formula  case  theory  remark  ¹¹⁵In C_Q [MHz]
amorphous InGaZnO4 (cooled at 270 K/ps)  In atom (bonded to 6 O at 2.05 to 2.50 Å), defect-free, quenched sample 2  HSE06 on r2SCAN geometries  such values missed their lab check, which had only other elements; a learned potential made the glass  216